First-principles data

formula, symmetry, system, theory, remark, result
Bi3 Mn1 P1 Ru1, Pm, -, r2SCAN, not the ground state, magnetic moment 0.7 μ_B/atom
F6 Ga1 Ru1, R-3, "neutral vacancy on the F sublattice, 32-atom cell, μi = μi(pure element)", SevenNet-l3i5 (machine-learned potential), -, ΔEf 4.1 eV
N6 Y1 Zr5(010), C2/m, 14.6-Å-thick slab, MS-PBEl, doubtful: it includes the strain energy of another functional's geometry, surface energy per unit area 2.7 J m-2
Ge1 Ir1 Ti1, Pnma, "neutral C interstitial, cell size N_atoms = 24", r2SCAN+SOC, -, density of electronic states g(E) within roughly 0.4 eV on either side of the Fermi level 0.573 states/eV per atom